| Crystal | Symmetry | Theory | Lowest optical-branch frequency at the BZ center (negative for an imaginary mode) [cm^-1] |
|---|---|---|---|
| HfZr2TiN4 | P4mm | MACE-MPA-0 (machine-learned potential) | 94.82 |